First-principles data

Q: What does PBEsol give for BaScAgSe3 in Cmcm, no. 63 (remark: without LO-TO splitting)?
A: The top zone-centre optical mode is 221 cm^-1.